compound; symmetry; system; theory; remark; result
ordered Sc0.5Al0.5N; #160; [1-100] axis strained by +1.6%, remaining dimensions unchanged; DFT (LDA); doubtful; reciprocal of the direction-averaged inverse hole effective mass 2.148 m_0
PbFCl-type CaFCl; -; (001) plane strained biaxially by -1.5%; DFT-r2SCAN; -; "reciprocal of the direction-averaged inverse hole effective mass 5.379 m_0; strain-induced change in total energy 2.173 meV/atom; mean in-plane normal stress in the tension-positive convention -1.258 GPa"
YScIn2N4; #99; -; DFT-PBEsol; doubtful; reciprocal of the direction-averaged inverse hole effective mass 0.754 m_0
2H-germanium carbide; -; -; TPSS; -; reciprocal of the direction-averaged inverse hole effective mass 0.454 m_0
CaZn2P2; P-3m1; -1% uniaxial strain along [0001]; BLYP; -; "reciprocal of the direction-averaged inverse hole effective mass 0.227 m_0; strain-induced change in total energy 0.726 meV/atom; uniaxial tensile stress (negative in compression) -1.142 GPa"
MgZn2Se3; #119; -; DFT-PBEsol; -; "reciprocal of the direction-averaged inverse hole effective mass 0.301 m_0; Hill shear modulus 22.56 GPa; Young's modulus (Voigt–Reuss–Hill average) 59.97 GPa; C11 96.68 GPa; C12 29.05 GPa"
YGaN2; #156; (0001) plane strained biaxially by -2%; GLLB-SC; -; reciprocal of the direction-averaged inverse hole effective mass 2.874 m_0
cubic boron arsenide; #216; at p = 10 GPa; DFT-PBE; -; reciprocal of the direction-averaged inverse hole effective mass 0.234 m_0